At the r²SCAN level, Ba₄Mn₂Ti₂O₁₁ [P4₂/mmc] shows an energy of formation of -2.97 eV per atom.
At the r²SCAN level, Ho₄Os₇Si₆ [Im3̄m] shows a shear modulus of 103 GPa and a Young's modulus of 263 GPa.
At the GGA-PBEsol level, Sr₇LaHf₂V₆O₂₄ [R3̄m] shows a net moment of 0.00 μB per atom.
At the HSE level, SnNbO₃F [Pna2₁] shows a volume of 14.6 Å³ per atom.